We ran MACE-MPA-0 (machine-learned potential) on Mn4Co3Ni (P4/mmm) (remark: without LO-TO splitting) and found that its top zone-centre optical mode is 259 cm⁻¹.
We ran HLE17 on MgZn2SSe2 (Cmc2_1) and found that its harmonic average of the effective mass of holes over crystal directions is 0.577 m_e.
We ran DFT-PBEsol on Ag10PtAu (Fmmm) (biaxially strained by +3% in the (100) plane, cell otherwise fixed) and found that its softest optical mode frequency at q = 0 (negative if unstable) is 40.27 cm⁻¹.
We ran HSE06+D3(BJ) on Sc3VO4Br4 (Fmm2) (at 1.5 GPa) and found that its net spin moment is 0.17 Bohr magnetons per atom.